DFT results

r2SCAN gives Li3Sb [Fm-3m] (+1.2% shear strain between [110] and [001]) a lowest zone-center optical phonon frequency (negative if imaginary) of 158.2 cm-1.
HSE06 gives cubic Ba2LuPO6 [Fm-3m] (-0.8% biaxial strain in the (001) plane) a mean atomic volume of 12.4 Å^3/atom.
HSE06 predicts that trigonal TaNb2VN4 [P3m1] has a computed energy gap of 0.00 eV.
AM05 gives tetragonal PbSe2 [I4/mcm] a computed energy gap of 0.00 eV.
PBEsol gives tetragonal CdInAlSe4 [I-4] a K0 of 32 GPa.
vdW-DF3-opt1 predicts that tetragonal V2Pb [I4/mmm] has a mean density of states in a window of roughly ±0.2 eV centred on EF of 0.685 states/eV per atom and an average vF of 2.986 10⁵ m/s.
r2SCAN predicts that spinel Ni2GeO4 has a highest spin magnetic moment among all atomic sites of 1.677 μ_B. Experiment gives it an ordered moment of 2.2 μB (cubic, for Ni, 4.2 K).
LDA gives NaCl-type SnSe (-4.5% uniaxial strain along [111], other dimensions held) an energy relative to the unstrained structure of 14.70 meV atom⁻¹ and a σ_uniaxial (tensile > 0) of -4.080 GPa.
PBEsol predicts that hexagonal KLiTe [P-6m2] has a computed minimum direct band gap of 2.204 eV.
LDA predicts that orthorhombic Ta2Fe2Ir3Rh [Fmmm] has a mean density of states in a window of roughly ±0.2 eV centred on EF of 0.846 states/eV per atom, a spin polarisation of the electronic states near the Fermi level of -32.40 % and a highest spin magnetic moment among all atomic sites of 1.415 μ_B.
PBEsol predicts that rhombohedral CdB2GeO6 [R-3] has a formation enthalpy of -2.03 eV atom⁻¹.
vdW-DF-cx predicts that rhombohedral F [R-3m] (at 4 GPa) has a mean atomic volume of 11.9 Å^3/atom.
PBEsol gives NbMoPd [P4/nmm] (+1% biaxial strain in the (001) plane) a lowest zone-center optical phonon frequency (negative if imaginary) of 100.9 cm-1.
PET-OMat-S+D3(BJ) (machine-learned potential) gives CsLaTe2 [R3m] a K0 of 26 GPa.
PET-OMat-S (machine-learned potential) gives trigonal B6PAs3Sb2 [P3m1] a mean atomic volume of 15.1 Å^3/atom.
r2SCAN predicts that monoclinic Cu2HgSiSTe3 [Cm] (remark: doubtful: the gap is so narrow that the bands may be inverted) has an electron band mass of 0.16 m0.
r2SCAN predicts that monoclinic In2B2O4SeS [Cm] has a mean first-shell distance at the In site of 2.628 Å.
PBEsol predicts that tetragonal Cs2SrCl4 [I4/mmm] has an electron band mass of 0.42 m0.
r2SCAN gives wurtzite CdSe [P63mc] (-0.75% uniaxial strain along [11-20]) (remark: doubtful) a total (electronic + ionic) dielectric constant of 9.8. In the lab, unstrained CdSe (hexagonal, P63mc) shows a static permittivity of 10.6 (298 K).
r2SCAN gives triclinic BeZnSi2Sb3P [P1] a polycrystalline longitudinal sound velocity of 5.230 km s⁻¹, a S-wave velocity of the polycrystalline material of 3.110 km s⁻¹ and a Debye temperature from elastic constants of 357.1 K.
r²SCAN+rVV10 gives rhombohedral GeSbS3 [R3m] (remark: without LO-TO splitting) a highest Γ-point phonon frequency of 322 cm-1.
BEEF-vdW predicts that tetragonal ZrWCoSi2 [I-4m2] (+3% biaxial strain in the (110) plane) has a mean atomic volume of 16.0 Å^3/atom.
SCAN+rVV10 gives AlGaO3 [Cmc21] a formation enthalpy of -2.67 eV atom⁻¹.
MS-PBEl gives tetragonal Ta2NbGe2 [P4/mbm] a mean atomic volume of 16.5 Å^3/atom.